First-principles data

RPBE + Boltzmann transport gives tetragonal Ti-Pt compound TiPt₈ in I4/mmm (remark: the same calculation in r2SCAN missed its lab check) a phonon-limited electrical resistivity along a at 673 K of 29.4 μΩ·cm, a c-axis phonon-limited resistivity at 673 K of 26.4 μΩ·cm and a phonon-limited electrical resistivity at 673 K, averaged over directions of 28.4 μΩ·cm. RPBE + Boltzmann transport predicts that rutile-type IrO₂ (remark: the same calculation in r2SCAN missed its lab check) has a phonon-limited electrical resistivity along a at 673 K of 27.8 μΩ·cm, a c-axis phonon-limited resistivity at 673 K of 45.7 μΩ·cm and a phonon-limited electrical resistivity at 673 K, averaged over directions of 32.0 μΩ·cm. r²SCAN + spin-orbit coupling + Boltzmann transport gives B31 RhSi (remark: the same calculation in r2SCAN missed its lab check) a phonon-limited electrical resistivity along a at 673 K of 579 μΩ·cm, a phonon-limited electrical resistivity along b at 673 K of 63.0 μΩ·cm, a c-axis phonon-limited resistivity at 673 K of 173 μΩ·cm and a phonon-limited electrical resistivity at 673 K, averaged over directions of 128 μΩ·cm. r²SCAN + spin-orbit coupling + Boltzmann transport predicts that NiAs-type CuSn (remark: the same calculation in r2SCAN missed its lab check) has a phonon-limited electrical resistivity along a at 673 K of 12.9 μΩ·cm, a c-axis phonon-limited resistivity at 673 K of 17.1 μΩ·cm and a phonon-limited electrical resistivity at 673 K, averaged over directions of 14.1 μΩ·cm. PBEsol + Boltzmann transport predicts that tetragonal YRu₂Si₂ (yttrium ruthenium silicide) in I4/mmm (remark: the same calculation in r2SCAN missed its lab check) has a phonon-limited electrical resistivity along a at 673 K of 45.2 μΩ·cm, a c-axis phonon-limited resistivity at 673 K of 26.0 μΩ·cm and a phonon-limited electrical resistivity at 673 K, averaged over directions of 36.2 μΩ·cm. RPBE + Boltzmann transport gives trigonal Cu-Al compound Cu₂Al₃ in P3̄m1 (remark: the same calculation in r2SCAN missed its lab check) a phonon-limited electrical resistivity along a at 673 K of 19.8 μΩ·cm, a c-axis phonon-limited resistivity at 673 K of 23.9 μΩ·cm and a phonon-limited electrical resistivity at 673 K, averaged over directions of 21.0 μΩ·cm. RPBE + Boltzmann transport predicts that tetragonal Pd₅AgP (palladium silver phosphide) in P4/mmm (remark: the same calculation in r2SCAN missed its lab check) has a phonon-limited electrical resistivity along a at 673 K of 24.9 μΩ·cm, a c-axis phonon-limited resistivity at 673 K of 31.4 μΩ·cm and a phonon-limited electrical resistivity at 673 K, averaged over directions of 26.8 μΩ·cm. r²SCAN + Boltzmann transport gives trigonal Ni-In compound Ni₂In₃ in P3̄m1 (remark: this method missed its lab check) a phonon-limited electrical resistivity along a at 673 K of 14.9 μΩ·cm, a c-axis phonon-limited resistivity at 673 K of 21.9 μΩ·cm and a phonon-limited electrical resistivity at 673 K, averaged over directions of 16.7 μΩ·cm. RPBE + Boltzmann transport gives tetragonal SrAg₂Si₂ (strontium silver silicide) in I4/mmm (remark: the same calculation in r2SCAN missed its lab check) a phonon-limited electrical resistivity along a at 673 K of 33.5 μΩ·cm, a c-axis phonon-limited resistivity at 673 K of 20.1 μΩ·cm and a phonon-limited electrical resistivity at 673 K, averaged over directions of 27.4 μΩ·cm. r²SCAN + Boltzmann transport gives lithium-intercalated graphite (LiC₆) (remark: this method missed its lab check) a phonon-limited electrical resistivity along a at 673 K of 12.4 μΩ·cm, a c-axis phonon-limited resistivity at 673 K of 84.5 μΩ·cm and a phonon-limited electrical resistivity at 673 K, averaged over directions of 17.3 μΩ·cm. PBEsol + Boltzmann transport predicts that Sc3MgRu2 in P4/mmm (remark: the same calculation in r2SCAN missed its lab check) has a phonon-limited electrical resistivity along a at 673 K of 33.0 μΩ·cm, a c-axis phonon-limited resistivity at 673 K of 23.3 μΩ·cm and a phonon-limited electrical resistivity at 673 K, averaged over directions of 29.0 μΩ·cm. r²SCAN + Boltzmann transport predicts that tetragonal YPd₂Si₂ (yttrium palladium silicide) in I4/mmm (remark: this method missed its lab check) has a phonon-limited electrical resistivity along a at 673 K of 49.8 μΩ·cm, a c-axis phonon-limited resistivity at 673 K of 21.4 μΩ·cm and a phonon-limited electrical resistivity at 673 K, averaged over directions of 34.5 μΩ·cm.